orthorhombic LuScSbTe (No. 51) | DFT (r2SCAN) | G-modulus: 42 GPa | E: 105 GPa
monoclinic Pt2MoO4 (No. 13) | DFT (r2SCAN) | E_f: -1.30 eV per atom
rhombohedral CaPd3B (No. 160) | DFT (r2SCAN) | E_f: -0.56 eV per atom
orthorhombic Lu2ZrO5 (No. 36) | r2SCAN0 | total (electronic + ionic) dielectric constant: 10.5
hexagonal Nd2YIn3O9 (No. 185) | hybrid DFT (HSE06) (remark: 4f levels left out) | calculated lowest direct bandgap: 3.85 eV
cubic Cr2SiTe4 (No. 227) | DFT (r2SCAN) | max. atomic moment: 3.45 Bohr magnetons | volume magnetization μ0M: 0.41 T | absolute DOS spin polarization at EF: 53 % | FM stabilisation energy against the most favourable competing order: 33.4 meV per magnetic atom
orthorhombic As2S (No. 63) | hybrid DFT (HSE06) | calculated bandgap energy: 0.70 eV
tetragonal niobium(V) oxynitride (NbON) (No. 109) | SCAN | magnetic moment: 0.00 μB per atom
anti-bixbyite triberyllium diphosphide | hybrid DFT (HSE06) | calculated lowest direct bandgap: 1.46 eV | density: 2.25 g/cm3 | decomposition energy (negative if stable): 30 meV per atom; vs measured: density 2.25 g/cm³ (α)
Sr4Ti4O11 (Amm2) | r2SCAN+DMFT at 600 K with no U on the anions, paramagnetic, from the conductivity under 0.5 eV | DMFT plasma frequency from the optical conductivity below 0.5 eV: 1.85 eV
tetragonal MgZnS2 (No. 115), temperature: 300 | DFT (r2SCAN) | κph ∥ c (300 K, BTE, r2SCAN): 15.11 W/(m K)
Hf2TiInB4 (P-6m2) | DFT (r2SCAN) | ρ(300 K): 20.3 μΩ cm